DFT results

formula	symmetry	case	method	mean electron mass [m_e]	lab value
ordered Al0.5In0.5GaO3	P-3m1	-	PBE	0.25	-
orthorhombic lanthanum dititanate	Cmc21	-	PBEsol	1.40	-
silica	C2/c	(010) plane strained biaxially by -1.6%	PBE	0.53	SiO2 (amorphous): electron mass 0.5 m_e (film, tunnelling effective mass, thermally grown thin oxide, Fowler-Nordheim tunnelling)
In2TeSe	R3m	-	r²SCAN+D3(BJ)	0.11	-